formula & system & method & shortest nonbonded distance from adsorbate F to surface F [Å] & largest change in F-F bond length on adsorption [Å] \\
\hline
F2 adsorbed on the fluorinated α-Al2O3(0001) surface with a bridging F density of 15.3 nm⁻² & associative (non-dissociative) adsorption at 0.73 nm⁻² & r2SCAN+rVV10 & 2.83 & 0.000 \\